MgSeO₄(100) in I4̄, #82, 5.4 Å thick layer by GGA-PBEsol → surface energy per unit area 0.4 J/m^2
Nb₂TaSe₆H₃ in Cm, #8 by rVV10 → calculated energy band gap 1.3 eV
Pt₂Hf, (101) film, ~13 Å slab cut parallel to the {301} planes of the tetragonal parent structure by optB86b-vdW → electronic density of states near the Fermi level (within about 0.2 eV) 0.461 states/eV per atom
Ca8As5P in I-4, neutral Ca vacancy (site 2 of 2), 28-atom cell by r²SCAN → average outward displacement of the defect's nearest neighbors -0.350 Å, maximum atomic displacement in the host lattice 1.004 Å
Zr₂PS₂ in R3̄m, #166 by r²SCAN+SOC → electronic density of states near the Fermi level (within about 0.4 eV) 0.334 states/eV per atom
WRu2Si in P4/mmm, (110) surface, 8.1 Å film by HSE (remark: doubtful: it includes the strain energy of another functional's geometry) → surface energy per unit area 2.8 J/m^2
LuF3 in Pm-3m, Ba substituting for Lu, 1 in 8 by GGA-PBEsol → calculated largest Eg near the Fermi energy 6.460 eV, calculated occupied-unoccupied gap 0.000 eV
TiBaO₃ in C222₁, #20, hydrogen substituting for oxygen (site 5 of 5), site fraction 1/18 by r²SCAN → total magnetization of the cell 0.936 μ_B, maximum local spin moment 0.309 μ_B
LuRa₂SbO₆ in Fm3̄m, #225, neutral oxygen self-interstitial, 30-atom supercell by HSE → calculated occupied-unoccupied gap 2.642 eV, total magnetization of the cell 2 μ_B, maximum local spin moment 1.306 μ_B
ordered Sc₄Se₀.₅S₂.₅ in Immm, #71 by r²SCAN → atomic volume 20 Å3/atom
SnTa₂Se₄(100) in Imm2, #44, 6.8 Å thick layer by r²SCAN → surface energy per unit area 0.9 J/m^2
Cs3RbGd4Se8 in R-3m by r²SCAN → electron effective mass 0.49 mₑ